| compound | space group | case | method | remark | result |
|---|---|---|---|---|---|
| alpha-Si₃N₄ | - | -1.5% strain along [11-20], no Poisson relaxation | PET-OMAD-S (machine-learned potential) | - | E_strain 2.912 meV per atom; uniaxial stress (tension positive) -5.978 GPa |
| orthorhombic ordered PdIn₀.₅Al₁.₅ | Fmm2 | -1% biaxial strain parallel to (100) | DFT (PBEsol) | doubtful | E_strain 1.497 meV per atom |